At the DFT (r2SCAN) level, a Ga atom (bonded to 4 O; 3.48 Å from the defect) at interstitial H (charge -1; as a hydroxyl; nearest metals Ga at 2.2 Å, In at 2.6 Å, In at 2.6 Å, Zn at 2.9 Å and In at 3.4 Å) in InGaZnO4 quenched into the amorphous state at 270 K ps⁻¹ (remark: not checked against measurements; a learned potential made the glass; it may ionize in a larger cell; metals trap two of the electrons, and in HSE06 such forms are almost never as stable as charge +1; without the cell's charged background, about 0.2 eV higher per unit of positive charge; with the core hole its sign may differ) shows an initial-state Ga 1s core-level binding energy shift relative to the Ga average in the defect-free film of 0.35 eV and a change in the atom's initial-state Ga 1s binding energy on introducing the defect of 0.17 eV.